DFT results

compound & system & functional & remark & energy required to form the defect in charge state -1 [eV] \\
\hline
interstitial O in amorphous In-Ga oxide (In:Ga = 2:1) & at a site where it rests at charge 0 as a peroxide ion, with O bonded to Ga at 1.86 Å, In at 2.17 Å, and O bonded to In at 2.22 Å, In at 2.52 Å, Fermi level at the conduction band minimum, against ½O2 & DD-PBE0 & a learned potential made the glass; not checked against measurements, and a related check on crystals missed; a single hole may be bound too weakly; one site in one model; includes a lasting rearrangement of the glass; a lower form of another sort isn't counted & 0.29 \\